Calculated properties

With DFT (r2SCAN), we obtain for MoHfGe [Pnma, orthorhombic] a shear modulus μ of 102 GPa and an E-modulus of 259 GPa.